Computed values

Y4SiS3 (space group I4/mmm) by r²SCAN => mass density 4.49 g cm⁻³, decomposition energy ΔEd (compound minus competing phases) -9 meV per atom, N(EF) 0.31 per eV per atom
KCaI3 (space group No. 161) by r²SCAN => mass density 3.46 g cm⁻³, decomposition energy ΔEd (compound minus competing phases) 26 meV per atom, cohesive energy 3.12 eV/atom; vs experimental value: KCaI3 (Cmcm): density 3.81 g/cm³
Mg5ZnSb4 (space group I212121) by r²SCAN => mass density 3.92 g cm⁻³, decomposition energy ΔEd (compound minus competing phases) 19 meV per atom, cohesive energy 2.43 eV/atom
ZrSnO4 (space group P2/c) by r²SCAN => mass density 6.23 g cm⁻³, decomposition energy ΔEd (compound minus competing phases) 31 meV per atom, cohesive energy 6.16 eV/atom
Cu2ZnGe (space group No. 225) by r²SCAN => mass density 8.24 g cm⁻³, decomposition energy ΔEd (compound minus competing phases) 198 meV per atom, cohesive energy 3.15 eV/atom, N(EF) 0.30 per eV per atom
BaSrZn2O4 (space group No. 38) by r²SCAN => mass density 5.95 g cm⁻³, decomposition energy ΔEd (compound minus competing phases) 15 meV per atom, cohesive energy 4.54 eV/atom
Cu2ZnTiS4 (space group No. 82) by r²SCAN => mass density 4.06 g cm⁻³, decomposition energy ΔEd (compound minus competing phases) 36 meV per atom, cohesive energy 4.12 eV/atom
ZrCdTl2 (space group No. 123) by r²SCAN => mass density 11.15 g cm⁻³, cohesive energy 2.79 eV/atom, N(EF) 0.37 per eV per atom
ErSCl (space group No. 59) by r2SCAN+rVV10 => mass density 5.05 g cm⁻³, decomposition energy ΔEd (compound minus competing phases) -3 meV per atom
Cd2ZnI6 (space group Cm) by r²SCAN => mass density 5.21 g cm⁻³, decomposition energy ΔEd (compound minus competing phases) 57 meV per atom, cohesive energy 1.90 eV/atom
CeCmO4 (space group No. 129) by r²SCAN => mass density 9.38 g cm⁻³, decomposition energy ΔEd (compound minus competing phases) 6 meV per atom, cohesive energy 6.55 eV/atom, N(EF) 0.26 per eV per atom
Cu2ZnSnTe2Se2 (space group No. 5) by r2SCAN+rVV10 => mass density 5.92 g cm⁻³, decomposition energy ΔEd (compound minus competing phases) 36 meV per atom, cohesive energy 3.32 eV/atom